{"compound": "Ta substituting for Cu at the Σ5 (210)[001] symmetric tilt grain boundary in fcc Cu", "system": "one Ta atom per 0.14 nm² of boundary, pulled along its normal at 0 K with the lateral lattice held, 30-site bicrystal 3.6 Å across at its narrowest with boundaries 12 Å apart", "method": "r2SCAN", "average transverse stress at the stress maximum along the load axis, positive in tension [GPa]": 17.0, "shear stress on the boundary plane at the highest normal stress [GPa]": 0.0}